Calculated properties

With ωB97M-V//ωB97X-D3(BJ), we obtain for the gas-phase dissociative ionization e⁻ + SnMe3(dmp) → SnMe2(dmp)⁺ + CH3 + 2 e⁻ (dmp: 3-dimethylaminopropyl) (remark: not checked against measurements) a thermodynamic threshold (T = 0 K) of 7.37 eV.

Calculations on the gas-phase dissociative ionization e⁻ + GeCl3(OiPr) → GeCl2(OiPr) + Cl⁺ + 2 e⁻ with B2GP-PLYP-D3(BJ)//ωB97X-D3(BJ) (remark: not checked against measurements) yield a thermodynamic threshold (T = 0 K) of 16.74 eV.

With r2SCAN-D4//ωB97X-D3(BJ), we obtain for the gas-phase dissociative electron attachment e⁻ + Ni(EtCp)F → Ni(EtCp) + F⁻ (remark: not checked against measurements) a thermodynamic threshold (T = 0 K) of 2.31 eV.

With B2GP-PLYP-D3(BJ)//ωB97X-D3(BJ), we obtain for the gas-phase dissociative electron attachment e⁻ + GeCl2(NHMe2) → GeCl(NHMe2) + Cl⁻ (remark: not checked against measurements) a thermodynamic threshold (T = 0 K) of 0.64 eV.

With r2SCAN-D4//ωB97X-D3(BJ), we obtain for the gas-phase dissociative electron attachment e⁻ + AsH2(OtBu) → AsH(OtBu) + H⁻ (remark: not checked against measurements) a thermodynamic threshold (T = 0 K) of 2.11 eV.

Calculations on the gas-phase dissociative electron attachment e⁻ + SiMeI → SiI⁻ + CH3 with PBE0-D3(BJ)//ωB97X-D3(BJ) (remark: not checked against measurements) yield a thermodynamic threshold (T = 0 K) of 1.37 eV.

With ωB97M-V//ωB97X-D3(BJ), we obtain for the gas-phase dissociative ionization e⁻ + Mo(NtBu)2Br2 → Mo(NtBu)Br2⁺ + NtBu + 2 e⁻ (remark: not checked against measurements; the double hybrid and the other functionals disagree) a thermodynamic threshold (T = 0 K) of 12.08 eV.

With r2SCAN-D4//ωB97X-D3(BJ), we obtain for the gas-phase ion-pair formation e⁻ + MoCp(CO)(NO) → Mo(CO)(NO)⁺ + Cp⁻ + e⁻ (remark: not checked against measurements; the double hybrid and the other functionals disagree) a thermodynamic threshold (T = 0 K) of 9.94 eV.

Calculations on the gas-phase dissociative electron attachment e⁻ + PH(NHMe)2 → P(NHMe)2 + H⁻ with r2SCAN-D4//ωB97X-D3(BJ) (remark: not checked against measurements) yield a thermodynamic threshold (T = 0 K) of 2.45 eV.

Calculations on the gas-phase dissociative electron attachment e⁻ + AsH2(OH) → AsH(OH) + H⁻ with CCSD(T)//ωB97X-D3(BJ) (remark: not checked against measurements) yield a thermodynamic threshold (T = 0 K) of 2.21 eV.

With PBE0-D3(BJ)//ωB97X-D3(BJ), we obtain for the gas-phase dissociative ionization e⁻ + RhCp(C4H6) → Rh(C4H6) + Cp⁺ + 2 e⁻ (ligand: butadiene) (remark: not checked against measurements) a thermodynamic threshold (T = 0 K) of 12.57 eV.

With ωB97M-V//ωB97X-D3(BJ), we obtain for the gas-phase dissociative ionization e⁻ + Se(NMe2)(OH) → Se(NMe2) + OH⁺ + 2 e⁻ (remark: not checked against measurements) a thermodynamic threshold (T = 0 K) of 15.55 eV.

Calculations on dissociative electron capture by gaseous LaCl3(C2H4) to give LaCl2(C2H4)⁻ and atomic chlorine with r2SCAN-D4//ωB97X-D3(BJ) (remark: not checked against measurements) yield a thermodynamic threshold (T = 0 K) of 3.07 eV.

With B2GP-PLYP-D3(BJ)//ωB97X-D3(BJ), we obtain for the gas-phase dissociative ionization e⁻ + BMe2(AsH3) → BMe2⁺ + AsH3 + 2 e⁻ (remark: not checked against measurements; the neutral has a lower form) a thermodynamic threshold (T = 0 K) of 6.46 eV.

Calculations on the gas-phase dissociative electron attachment e⁻ + BF(OH2) → B(OH2)⁻ (as loosely held pieces) + F with r2SCAN-D4//ωB97X-D3(BJ) (remark: not checked against measurements; the neutral has a lower form) yield a thermodynamic threshold (T = 0 K) of 1.80 eV.

Calculations on the gas-phase ion-pair formation e⁻ + WCp(CO)(NO) → WCp(CO)⁺ + NO⁻ + e⁻ with PBE0-D3(BJ)//ωB97X-D3(BJ) (remark: not checked against measurements; a ground state's spin is unsure) yield a thermodynamic threshold (T = 0 K) of 10.27 eV.

Calculations on the gas-phase dissociative electron attachment e⁻ + YBr2(NH2) → YBr(NH2)⁻ + Br with B2GP-PLYP-D3(BJ)//ωB97X-D3(BJ) (remark: not checked against measurements) yield a thermodynamic threshold (T = 0 K) of 3.60 eV.

With B2GP-PLYP-D3(BJ)//ωB97X-D3(BJ), we obtain for the gas-phase ion-pair formation e⁻ + nPrSH → nPr⁺ (rearranged) + SH⁻ + e⁻ (parent molecule: 1-propanethiol) (remark: not checked against measurements) a thermodynamic threshold (T = 0 K) of 8.05 eV.

With B2GP-PLYP-D3(BJ)//ωB97X-D3(BJ), we obtain for the gas-phase dissociative ionization e⁻ + GaMe3(NH3) → GaMe3⁺ + NH3 + 2 e⁻ (remark: not checked against measurements) a thermodynamic threshold (T = 0 K) of 9.20 eV.

With r2SCAN-D4//ωB97X-D3(BJ), we obtain for the gas-phase dissociative ionization e⁻ + H2SO4 → SO2(OH)⁺ + OH + 2 e⁻ (parent molecule: sulfuric acid) (remark: not checked against measurements) a thermodynamic threshold (T = 0 K) of 13.22 eV.

With PBE0-D3(BJ)//ωB97X-D3(BJ), we obtain for the gas-phase dissociative electron attachment e⁻ + GaHEt → GaH + C2H5⁻ (remark: not checked against measurements) a thermodynamic threshold (T = 0 K) of 1.69 eV.

With r2SCAN-D4//ωB97X-D3(BJ), we obtain for the gas-phase dissociative electron attachment e⁻ + ZnMe(SH) → Zn(SH)⁻ + CH3 (remark: not checked against measurements) a thermodynamic threshold (T = 0 K) of 1.28 eV.

With CCSD(T)//ωB97X-D3(BJ), we obtain for electron-attachment-induced fragmentation of gaseous Bi(OH) into OH⁻ and a neutral bismuth atom (remark: not checked against measurements) a thermodynamic threshold (T = 0 K) of 0.89 eV.

Calculations on the reaction LaO(OH)(g) + e⁻ → LaO(g) + OH⁺(g) + 2e⁻ with r2SCAN-D4//ωB97X-D3(BJ) (remark: not checked against measurements) yield a thermodynamic threshold (T = 0 K) of 17.70 eV.